DFT results

1. CaMg2Bi2 (P-3m1, #164), -0.5% uniaxial strain along [1-100]: PBEsol (remark: without LO-TO splitting) ω_max(Γ) 234 cm^-1
2. Zn3S2Se (P3m1, #156): PBEsol reciprocal of the direction-averaged inverse hole effective mass 0.306 m_0
3. HfV2O6 (C222): PET-OMat-S (machine-learned potential) bulk modulus B0 12 GPa
4. Cd2ZnS2Se (I-4m2, #119), +0.5% biaxial strain in the (001) plane: PET-OMat-S (machine-learned potential) energy difference ΔE with respect to the unstrained lattice 0.222 meV per atom, average of the two in-plane principal stresses (tension taken as positive) 0.282 GPa
5. InGa3Sb2P6 (P-4m2, #115): PBEsol DOS near EF (about ±0.4 eV) 0.393 states/eV per atom
6. 2H-SiC (P63mc, #186), +2.25% shear strain between [1-100] and [0001]: GW (G0W0@PBE) computed energy band gap 3.08 eV [lab value: unstrained SiC (2H, P63mc): band gap = 3.2 eV]
7. LiScS2 (R-3m, #166), -2% biaxial strain in the (0001) plane: PBEsol volume 16.8 Å³/atom
8. Cs2CdHgF6 (Fm-3m, #225): HSE06@PBE computed minimum vertical band gap 3.670 eV
9. NiAs-type MoN (P63/mmc, #194): LDA DOS near EF (about ±0.2 eV) 0.465 states/eV per atom, mean magnitude of the group velocity on the Fermi surface 7.099 10⁵ m/s
10. Mo4AlS8 (F-43m), +1.5% biaxial strain in the (001) plane: PBE (remark: doubtful: the average over energy may be far from the value at the Fermi level itself, and can even change the other way) DOS near EF (about ±0.4 eV) 0.372 states/eV per atom
11. WTeSe, 2D form, +0.75% biaxial strain in its plane: PBEsol (remark: without LO-TO splitting) ω_max(Γ) 283 cm^-1
12. Zr2Nb3CN4 (Immm): PBEsol (remark: doubtful: the k-mesh, or the interpolation on it, may be too coarse) DOS near EF (about ±0.2 eV) 0.418 states/eV per atom